DFT results

Task: estimate the r2SCAN on HSE06 geometries result for the point defect Ge<sub>Al</sub> in alpha-alumina (space group R-3c, No. 167) (charge 0, spin 1/2, about C3 symmetry, nucleus: O with 3 Al at 1.84 to 1.96 Å and 1 Ge at 1.97 Å, 1.97 Å from the atom with the most spin, mean of 3 alike) (remark: this charge is never the stable one).
Answer: oxygen-17 quadrupole coupling constant (QCC) 2.51 MHz and atomic spin population (Voronoi partitioning) 0.123 electrons

Q: What does r2SCAN on HSE06 geometries give for the point defect P<sub>O</sub> in low quartz (silica) (charge 0, spin 1/2, about C1 symmetry, nucleus: O with 2 Si at 1.61 Å, 3.13 Å from the atom with the most spin)?
A: The oxygen-17 quadrupole coupling constant (QCC) is -4.87 MHz and the atomic spin population (Voronoi partitioning) is 0.025 electrons.

Task: estimate the r2SCAN on HSE06 geometries result for the point defect Si<sub>Hf</sub> in ferroelectric orthorhombic hafnium oxide (charge -1, spin 1/2, about C1 symmetry, nucleus: O with 3 Hf at 2.06 to 2.12 Å, 2.79 Å from the atom with the most spin) (remark: the electron may be partly the host's own).
Answer: oxygen-17 quadrupole coupling constant (QCC) 1.51 MHz and atomic spin population (Voronoi partitioning) 0.039 electrons